Computed values

At the hybrid DFT (HSE06) level, sulvanite-type copper niobium sulfide (P-43m) (ISPIN = 1) shows a formation energy from the elements of -0.74 eV/atom.

According to DFT (r2SCAN), orthorhombic Ba2NiGe2 (Pbcm) has a formation energy from the elements of -0.55 eV/atom.

According to hybrid DFT (HSE06), rhombohedral FeAlO3 (R-3) has a formation energy from the elements of -2.42 eV/atom.

At the SCAN level, trigonal SrMg2N2 (P-3m1) shows a formation energy from the elements of -0.90 eV/atom.

According to DFT (r2SCAN), orthorhombic Ba4Ti3O10 (Fmm2) has a formation energy from the elements of -3.37 eV/atom.

At the DFT (r2SCAN) level, rhombohedral LaLuO2 (R-3m) shows a formation energy from the elements of -3.12 eV/atom.

At the DFT (r2SCAN) level, TaNiB (Cmcm) shows a formation energy from the elements of -0.64 eV/atom.

At the DFT (r2SCAN) level, trigonal Ti4Sn2C3 (P-3m1) shows a formation energy from the elements of -0.73 eV/atom.

According to DFT (r2SCAN), Zr2SiN4 (Fd-3m) has a formation energy from the elements of -1.32 eV/atom.

According to r²SCAN+rVV10, rhombohedral LiBiS2 (R-3m) has a formation energy from the elements of -0.87 eV/atom.

At the DFT (r2SCAN) level, cubic Ag4Ir6O19 (I23) shows a formation energy from the elements of -0.55 eV/atom.

At the r²SCAN+rVV10 level, Li3Mg2Al7Sb4Te8 (P1) shows a formation energy from the elements of -0.64 eV/atom.

According to HSE06+D3, orthorhombic AgHgTeI (Pmma) has a formation energy from the elements of -0.21 eV/atom.

At the DFT (r2SCAN) level, trigonal CaAl2SiN4 (P3_121) shows a formation energy from the elements of -1.47 eV/atom.

According to hybrid DFT (HSE06), orthorhombic Ga2GeO5 (Pnnm) has a formation energy from the elements of -1.87 eV/atom.

According to DFT (r2SCAN), orthorhombic NiPSe (Pbcn) has a formation energy from the elements of -0.35 eV/atom.